Crystal & Symmetry & Case & Functional & Remark & Result \\
\hline
Ni$_{2}$Cu$_{3}$Al$_{3}$ & P$\bar{6}$2m & neutral C interstitial defect (C$_{i}$), 24-atom host supercell & DFT-r2SCAN & - & largest shift of a host atom 0.118 Å \\
ordered In$_{0.25}$Ga$_{0.5}$Al$_{0.25}$Sb & P$\bar{4}$2m & neutral Al vacancy (VAl), 32-atom host supercell, chemical potentials taken from the elemental phases & PET-OMAD-S (machine-learned potential) & - & formation energy 1.93 eV \\
(100) SrMg$_{6}$La$_{5}$ surface & Immm & 8.3 Å thick film & r²SCAN+SOC & doubtful: it includes the strain energy of another functional's geometry & surface energy 0.77 J/m² \\
Y$_{6}$PAs$_{5}$ & C2/m & Zr substituting for Y (ZrY) (site 1 of 2), on 1 of 18 sublattice sites & DFT-HSE06 & - & substitution energy 0.95 eV \\
(100) TiTa$_{2}$Ge$_{2}$ surface & P4/mbm & 6.7 Å thick film & r²SCAN+SOC & - & density of states within about 0.2 eV of the Fermi level 0.955 states/eV per atom \\
(110) Au$_{2}$AgZn surface & P4/mmm & 4.2 Å thick film & DFT-PBEsol & - & work function 4.67 eV \\
Ca2MnI6 & R-3 & sheet, 2 layers & HISS & - & electron affinity 2.61 eV \\
Ag$_{3}$Cu$_{2}$Al & P3m1 & - & DFT-r2SCAN & - & density of states within about 0.4 eV of the Fermi level 0.272 states/eV per atom \\
(110)-oriented CrWNb$_2$C$_2$ surface & P4mm & film 8.9 angstroms in thickness & DFT-r2SCAN & - & surface energy 2.32 J/m² \\
ordered Hf$_{4.5}$Zr$_{6.5}$TaN$_{12}$ & P3 & far configuration & MS1 & - & density of states within about 0.4 eV of the Fermi level 0.265 states/eV per atom \\
Ba$_{3}$Hf$_{2}$BiO$_{9}$ & P$\bar{3}$ & Sr substituting for Ba (SrBa) (site 2 of 2), on 1 of 9 sublattice sites & DFT-r2SCAN & - & substitution energy 0.35 eV \\
(11$\bar{2}$0) C40 vanadium disilicide surface & P6$_{4}$22 & 5.3 Å thick film & rMS-RPBEl & doubtful: it includes the strain energy of another functional's geometry & surface energy 2.30 J/m² \\
inverse Heusler Mn2CoGe & F-43m & (110) surface, 6.0 Å film & DFT-r2SCAN & doubtful: the run may have ended in a false, metastable or unconverged electronic or spin state & net magnetic moment 2.05 μB per atom \\
PtNi$_{2}$Cu$_{3}$Al$_{6}$ & I4mm & In substituting for Al (InAl) (next to 6 Al, 2 Cu, 4 Ni and 2 Pt), with 8.33% indium & DFT-PBEsol & - & lattice constant a 4.215 Å; lattice constant c 17.62 Å; mean distance from the doped site to its 14 nearest neighbours 2.807 Å; change in volume per atom 2.397 % \\
ordered Ga$_{0.75}$Al$_{0.25}$As$_{0.5}$Sb$_{0.5}$ & Pm & - & DFT-r2SCAN & - & lattice constant a 7.231 Å; lattice constant b 4.177 Å; lattice constant c 7.243 Å \\
NbTi$_{5}$C$_{6}$ & P$\bar{3}$m1 & Mg substituting for Ti (MgTi) (site 1 of 3), on 1 of 20 sublattice sites & vdW-DF & - & density of states within about 0.4 eV of the Fermi level 0.212 states/eV per atom \\
BaSrCuGe & R3m & - & PET-OMAD-S (machine-learned potential) & - & formation energy -0.38 eV per atom \\
CuBiIn$_{4}$Se$_{8}$ & R3m & neutral Se vacancy (VSe) (next to 1 Cu and 3 In), 28-atom host supercell, chemical potentials taken from the elemental phases & DFT-r2SCAN & - & formation energy 1.96 eV \\
V$_{3}$Sn & P4/mmm & Pb substituting for Sn (Pb$_{Sn}$), on 1 of 8 sublattice sites & OFR2 & - & density of states within about 0.4 eV of the Fermi level 0.926 states/eV per atom \\
(010) Cs$_{4}$RhO$_{4}$ surface & C2/m & 6.6 Å thick film & AM05 & doubtful: it includes the strain energy of another functional's geometry & surface energy 0.36 J/m² \\
ordered Ga$_{0.6}$Al$_{0.4}$P$_{0.8}$Sb$_{0.2}$ & Cm & - & DFT-r2SCAN & - & formation energy -0.51 eV per atom \\
CoNiCu2 & R3m & (11-20) surface, 6.2 Å film & DFT (LDA) & - & density of states within about 0.2 eV of the Fermi level 0.964 states/eV per atom; spin polarisation near the Fermi level -67.34 %; largest spin moment on one atom 1.812 μB \\
Ti$_{2}$RhSi$_{2}$ & P4/mbm & neutral Rh vacancy (VRh), 30-atom host supercell, chemical potentials taken from the elemental phases & DFT-HSE06 & doubtful: it includes the strain energy of another functional's geometry & formation energy 4.46 eV \\
Ag$_{5}$Cu$_{3}$ & Pmm2 & Au substituting for Ag (AuAg) (next to 7 Ag and 6 Cu), on 1 of 20 sublattice sites & DFT (LDA) & doubtful: it includes the strain energy of another functional's geometry & substitution energy -0.32 eV \\
(100) Mg$_{4}$Zr$_{5}$ surface & I4/mmm & 9.4 Å thick film & DFT-r2SCAN & - & mean distance to the nearest neighbour 3.005 Å; distance between the film's outermost nuclei 7.702 Å; shortest distance between two atoms 2.849 Å \\
(10$\bar{1}$0) Ti$_{2}$Cu$_{3}$Si surface & P6$_{3}$/mmc & 8.4 Å thick film & DFT-PBEsol & - & surface energy 2.11 J/m² \\
Sc$_{2}$HfRu$_{3}$ & P$\bar{3}$m1 & Ni substituting for Ru (NiRu) (next to 1 Hf and 7 Sc), on 1 of 18 sublattice sites & BEEF-vdW & - & density of states within about 0.4 eV of the Fermi level 0.584 states/eV per atom \\
VW & - & (001) film, about 9 Å thick ({110} on the underlying cubic axes), with Hf for the outermost V & DFT-r2SCAN & - & work function 4.80 eV \\
SrMg$_{2}$Rh$_{2}$ & I4/mmm & neutral Rh vacancy (VRh), 25-atom host supercell, chemical potentials taken from the elemental phases & SevenNet-0 (machine-learned potential) & - & formation energy 0.19 eV \\
Co2AgCu & P3m1 & Li substituting for Cu (next to 3 Ag and 9 Cu), 16.7% Li & DFT-r2SCAN & - & density of states within about 0.4 eV of the Fermi level 0.632 states/eV per atom; spin polarisation near the Fermi level -57.87 %; net spin moment of the cell 21.86 μB; largest spin moment on one atom 2.031 μB \\
MgSc2Au & P4/mmm & - & DFT-PBEsol & - & density of states within about 0.4 eV of the Fermi level 0.746 states/eV per atom \\
YSc2RhAl3Si2 & Amm2 & neutral Y-on-Al antisite (site 2 of 2), 36-atom cell, from the pure elements & DFT-HSE06 & doubtful: it includes the strain energy of another functional's geometry & formation energy 2.24 eV \\